{"formula": "missing O atom with N added, near the boundary of amorphous La2O3 on amorphous SiO2", "case": "0.5 Å into the a-La2O3 from interface 1", "xc": "TASK", "remark": "one site in one model; the same calculation in HSE06 missed its lab check", "thermodynamic charge-state transition energy (+1/-1) measured from the valence band top of amorphous La2O3 [eV]": 1.39}